Simulation summary

DFT (LDA) predicts that a sheet of ZrSnS4 [C2/m] (3 layers) has an ionization potential of 6.6 eV.
DFT (LDA) gives the (110) surface of Heusler VMn2Al [Fm-3m] (8.2 Å film) (remark: doubtful: it includes the strain energy of another functional's geometry) a surface energy of 3.1 J/m².
PBE+D3(BJ) gives a sheet of BiVS2Se2 [Pm] (2 layers) a cleavage energy of 0.5 J/m².
DFT-r2SCAN predicts that NbWMo2S8 [P1] (remark: doubtful) has a density of states within about 0.4 eV of the Fermi level of 0.230 states/eV per atom.